First-principles data

compound  symmetry  case  functional  remark  equilibrium activation energy Q for diffusion via Zr vacancies in the Zr-rich limit, measured from its lowest-energy site [eV]  equilibrium Ea for Zr-vacancy-assisted diffusion from the ground-state site, B-rich [eV]
ZrB2  No. 191  Ge in solid solution, chemical potentials bounded by the elemental phases or spontaneous vacancy formation, competing compounds not considered  PBEsol on r2SCAN geometries  the same calculation in r2SCAN missed its lab check; may not be converged with the cell's size; this route is in doubt  14.38  6.43